1. In₃GaAsBi₃ (R3m, #160): BLYP volume 38.4 Å³/atom